Within rev-vdW-DF2//r2SCAN+rVV10, the reaction Hf-O-H* + Sn(NMe2)4 → Hf-O-Sn(NMe2)3* + HNMe2 (next cycle's ligand exchange; following O-H* + HfCl4 → O-HfCl3* + HCl and then O-HfCl3* + H2O → O-HfCl2(OH)* + HCl and then O-HfCl2(OH)* + H2O → O-HfCl(OH)2* + HCl and then O-HfCl(OH)2* + H2O → O-Hf(OH)3* + HCl; the grafted Hf is bonded to one O and one OH of the surface) on SiO2(101) surface (α-cristobalite) bearing 4.9 OH/nm² as single silanols (in-plane supercell area 1.63 nm²) (remark: r2SCAN+rVV10 missed its lab check on barriers) is found to have a barrier height referenced to the adsorbed state of 0.03 eV, an apparent barrier referenced to separated reactants of -1.39 eV, a reverse activation energy from the adsorbed products of 0.64 eV and an overall activation energy, largest rise from any state to a later one, with desorption included of 1.08 eV. The reaction O-H* + MoCl5 → O-MoCl4* + HCl at a full inhibitor layer of acetic acid (bound by AcOH + OH* → C2H3O2* + H2O; 4.1 per nm²), less one molecule per cell, on amorphous TiO2 with 4.1 OH per nm² (1.46 nm² cell, gas at 10 Pa) was studied in transition-state theory on rev-vdW-DF2//r2SCAN+rVV10 (remark: not checked against measurements; from a constrained structure, not a true saddle; one patch of a glass that a learned potential made; with estimated vibrations), where its base-10 logarithm of the per-site net rate in s⁻¹ at 250 °C, assuming no competing reactions equals 4.1, its base-10 logarithm of the per-site net rate in s⁻¹ at 400 °C, assuming no competing reactions equals 3.8 and its base-10 logarithm of the per-site net rate in s⁻¹ at 550 °C, assuming no competing reactions equals 3.0.